Simulation summary

Q: What does LAK ΔSCF on r2SCAN geometries give for an In atom (with a share of the trapped electrons; neighbours O at 2.06, 2.15 and 2.33 Å; nearest metal Zn at 2.61 Å; 5.18 Å from the defect) at interstitial H (charge -1; as a hydroxyl; nearest metals Zn at 2.3 Å, Zn at 2.3 Å, Zn at 2.5 Å, Zn at 2.5 Å and In at 2.6 Å) in In-Zn-O in the amorphous phase (In:Zn at. ratio 1:5) (remark: not checked against measurements; a learned potential made the glass; it may ionize in a larger cell; metals trap two of the electrons, and in HSE06 such forms are almost never as stable as charge +1; without the cell's charged background, about 0.2 eV higher per unit of positive charge)?
A: The In 3d core-level shift (CLS) from the mean In binding energy in the pristine film is -0.63 eV.

Q: What does r2SCAN ΔSCF give for an In atom (with a share of the trapped electrons; neighbours O at 2.20, 2.21, 2.23, 2.25 and 2.25 Å; nearest metal In at 2.78 Å; 2.31 Å from the defect) at interstitial H (charge -1; as a hydroxyl; nearest metals Zn at 2.2 Å, In at 2.3 Å, In at 2.6 Å, In at 2.8 Å and In at 3.4 Å) in In-Zn-O in the amorphous phase (In:Zn at. ratio 5:1) (remark: not checked against measurements; a learned potential made the glass; it may ionize in a larger cell; metals trap two of the electrons, and in HSE06 such forms are almost never as stable as charge +1; without the cell's charged background, about 0.2 eV higher per unit of positive charge)?
A: The In 3d core-level shift (CLS) from the mean In binding energy in the pristine film is -0.38 eV.

Task: estimate the HSE06 ΔSCF on r2SCAN geometries result for an In atom (neighbours O at 2.14, 2.25, 2.25, 2.41 and 2.57 Å; H at 1.75 Å; nearest metal Zn at 3.06 Å; 1.75 Å from the defect) at an O vacancy holding one H (charge -1; as H on metal; the missing O was bonded to 4 In; nearest metals In at 2.0 Å, In at 2.5 Å, In at 2.5 Å, Ga at 2.7 Å and In at 3.2 Å) in amorphous 10:1:1 indium-gallium-zinc oxide (remark: not checked against measurements; a learned potential made the glass; it may ionize in a larger cell; metals trap two of the electrons, and in HSE06 such forms are almost never as stable as charge +1; includes a lasting rearrangement of the glass; without the cell's charged background, about 0.2 eV higher per unit of positive charge).
Answer: In 3d core-level shift (CLS) from the mean In binding energy in the pristine film 0.10 eV

Q: What does PBEsol ΔSCF on r2SCAN geometries give for the beryllium-indium pair (Be_Ga–In_Ga) in gallium(III) nitride (charge -1, atom: In with 4 N at 2.09 to 2.13 Å, part of the defect) (remark: such values missed their lab check, which had only other elements)?
A: The In 3d BE shift referenced to the indium-on-gallium defect with charge 0 is -0.43 eV.

Task: estimate the HSE06 ΔSCF on r2SCAN geometries result for an In atom (neighbours O at 2.06, 2.10, 2.16 and 2.20 Å; H at 1.92 Å; nearest metal Zn at 2.93 Å; 1.92 Å from the defect) at an O vacancy holding one H (charge +1; as H on metal; the missing O was bonded to 3 In and 1 Zn; nearest metals In at 2.1 Å, Zn at 2.4 Å, In at 2.6 Å, In at 2.7 Å and In at 3.0 Å) in In-Zn-O in the amorphous phase (In:Zn at. ratio 2:1) (remark: not checked against measurements; a learned potential made the glass; includes a lasting rearrangement of the glass; without the cell's charged background, about 0.2 eV higher per unit of positive charge).
Answer: In 3d core-level shift (CLS) from the mean In binding energy in the pristine film 0.15 eV

Q: What does HSE06 ΔSCF on r2SCAN geometries give for F on O's site next to In on Ga's site in beta-Ga2O3 (C2/m) (charge +1, on the Ga site with 6 O at 1.94 to 2.07 Å and the O site with 3 Ga at 1.84 to 1.94 Å, atom: In with 5 O at 2.05 to 2.17 Å and 1 F at 2.23 Å, part of the defect) (remark: such values missed their lab check, which had only other elements)?
A: The In 3d BE shift referenced to the indium-on-gallium defect with charge 0 is 0.82 eV.

Q: What does LAK ΔSCF on r2SCAN geometries give for an In atom (with a share of the trapped electrons; neighbours O at 2.06, 2.11 and 2.13 Å; nearest metal Ga at 2.64 Å; 5.34 Å from the defect) at interstitial H (charge -1; as a hydroxyl; nearest metals In at 2.5 Å, In at 2.7 Å, In at 2.7 Å, In at 2.7 Å and In at 2.8 Å) in In-Ga-O in the amorphous phase (In:Ga at. ratio 2:1) (remark: not checked against measurements; a learned potential made the glass; metals trap two of the electrons, and in HSE06 such forms are almost never as stable as charge +1; includes a lasting rearrangement of the glass; without the cell's charged background, about 0.2 eV higher per unit of positive charge)?
A: The In 3d core-level shift (CLS) from the mean In binding energy in the pristine film is -0.02 eV.

Q: What does r2SCAN ΔSCF give for an In atom (neighbours O at 2.15, 2.19, 2.20, 2.24 and 2.28 Å; H at 1.91 Å; nearest metal Zn at 3.14 Å; 1.91 Å from the defect) at an O vacancy holding two H (charge +2; as one H on metal and a hydroxyl; the missing O was bonded to 3 In; nearest metals In at 1.9 Å, In at 2.3 Å, In at 2.7 Å, Zn at 3.3 Å and Zn at 3.4 Å) in In-Zn-O in the amorphous phase (In:Zn at. ratio 1:1) (remark: not checked against measurements; a learned potential made the glass; includes a lasting rearrangement of the glass; without the cell's charged background, about 0.2 eV higher per unit of positive charge)?
A: The In 3d core-level shift (CLS) from the mean In binding energy in the pristine film is 0.13 eV.

Task: estimate the HSE06 ΔSCF on r2SCAN geometries result for an In atom (neighbours O at 2.06, 2.09, 2.11, 2.16 and 2.18 Å; nearest metal Zn at 3.07 Å) in amorphous 1:3:6 indium-gallium-zinc oxide (defect-free, quenched sample 8) (remark: not checked against measurements; a learned potential made the glass).
Answer: In 3d core-level shift (CLS) from the mean In binding energy in the pristine film 0.07 eV

Task: estimate the LAK ΔSCF on r2SCAN geometries result for an In atom (with a share of the trapped electrons; neighbours O at 2.10, 2.17, 2.20, 2.24 and 2.32 Å; nearest metal In at 2.86 Å; 1.98 Å from the defect) at an O vacancy with one H 2.6 Å away (charge -1; as H on metal; the missing O was bonded to 2 In and 2 Zn; the metals nearest to the vacant site are In at 1.6 Å, In at 2.0 Å, Zn at 2.2 Å, Zn at 2.3 Å and Ga at 3.4 Å) in a-InGaZnO4 (low density, 5.24 g/cc) (remark: not checked against measurements; a learned potential made the glass; metals trap two of the electrons, and in HSE06 such forms are almost never as stable as charge +1; without the cell's charged background, about 0.2 eV higher per unit of positive charge).
Answer: In 3d core-level shift (CLS) from the mean In binding energy in the pristine film -0.71 eV

Q: What does HSE06 ΔSCF on r2SCAN geometries give for an In atom (with a share of the trapped electrons; neighbours O at 2.05, 2.13, 2.18 and 2.19 Å; nearest metal Zn at 2.84 Å; 6.68 Å from the defect) at interstitial H (charge -1; as a hydroxyl; nearest metals Zn at 2.5 Å, Zn at 2.5 Å, Zn at 2.5 Å, Zn at 2.8 Å and Ga at 3.2 Å) in amorphous 1:1:4 indium-gallium-zinc oxide (remark: not checked against measurements; a learned potential made the glass; it may ionize in a larger cell; metals trap two of the electrons, and in HSE06 such forms are almost never as stable as charge +1; without the cell's charged background, about 0.2 eV higher per unit of positive charge)?
A: The In 3d core-level shift (CLS) from the mean In binding energy in the pristine film is -0.52 eV.

Q: What does LAK ΔSCF on r2SCAN geometries give for an In atom (neighbours O at 2.10, 2.11, 2.17, 2.18, 2.19 and 2.21 Å; nearest metal Ga at 3.12 Å; 2.53 Å from the defect) at interstitial H (charge +1; as a hydroxyl; nearest metals In at 2.5 Å, Ga at 2.7 Å, In at 2.7 Å, In at 2.8 Å and Ga at 2.9 Å) in In-Ga-O in the amorphous phase (In:Ga at. ratio 1:1) (remark: not checked against measurements; a learned potential made the glass; without the cell's charged background, about 0.2 eV higher per unit of positive charge)?
A: The In 3d core-level shift (CLS) from the mean In binding energy in the pristine film is -0.33 eV.

Task: estimate the r2SCAN ΔSCF result for an In atom (neighbours O at 2.05, 2.07 and 2.10 Å; H at 1.75 Å; nearest metal In at 3.40 Å; 1.75 Å from the defect) at interstitial H (charge -1; as H on metal; nearest metals In at 1.7 Å, In at 2.2 Å, In at 2.6 Å, In at 2.8 Å and In at 2.9 Å) in amorphous In2O3 (remark: not checked against measurements; a learned potential made the glass; usually not the lowest form at this charge; without the cell's charged background, about 0.2 eV higher per unit of positive charge).
Answer: In 3d core-level shift (CLS) from the mean In binding energy in the pristine film 0.10 eV

Task: estimate the LAK ΔSCF on r2SCAN geometries result for an In atom (with a share of the trapped electrons; neighbours O at 2.13, 2.19, 2.19 and 2.22 Å; nearest metal In at 3.01 Å; 1.68 Å from the defect) at an O vacancy (charge 0; the missing O was bonded to 3 In; nearest metals In at 1.7 Å, In at 1.9 Å, In at 2.0 Å, In at 3.6 Å and Zn at 3.7 Å) in amorphous 3:1:1 indium-gallium-zinc oxide (remark: not checked against measurements; a learned potential made the glass).
Answer: In 3d core-level shift (CLS) from the mean In binding energy in the pristine film -0.09 eV

Task: estimate the HSE06 ΔSCF on r2SCAN geometries result for the metal atom (of those within 4 Å) whose 1s level changes most at interstitial H (charge +1) in amorphous In-Ga-Zn oxide (In:Ga:Zn = 2:3:1) (remark: not checked against measurements; a learned potential made the glass; without the cell's charged background, about 0.2 eV higher per unit of positive charge; some sites aren't minima in HSE06; some sites include a lasting rearrangement of the glass).
Answer: average In 3d binding energy shift for 12 sites occupied by In, with respect to the In average in the defect-free film 0.17 eV, In 3d BE shift vs. the defect-free film's In mean (lowest of 12 In sites) -0.20 eV, In 3d core-level shift (CLS) from the mean In 3d BE of the defect-free film, maximum across the 12 sites that are In 0.71 eV, site-averaged In 3d CLS in 5-fold oxygen coordination (3 sites, site BE minus mean In BE in the defect-free film) 0.36 eV and site-averaged In 3d CLS in 6-fold oxygen coordination (8 sites, site BE minus mean In BE in the defect-free film) 0.11 eV

Task: estimate the r2SCAN ΔSCF result for an In atom (neighbours O at 2.08, 2.10, 2.14, 2.17 and 2.34 Å; nearest metal Ga at 2.98 Å; 2.14 Å from the defect) at an O vacancy (charge +2; the missing O was bonded to 2 In and 1 Ga; nearest metals Ga at 2.0 Å, In at 2.1 Å, In at 2.5 Å, In at 3.0 Å and In at 3.2 Å) in In-Ga-O in the amorphous phase (In:Ga at. ratio 1:2) (remark: not checked against measurements; a learned potential made the glass; without the cell's charged background, about 0.2 eV higher per unit of positive charge).
Answer: In 3d core-level shift (CLS) from the mean In binding energy in the pristine film 0.63 eV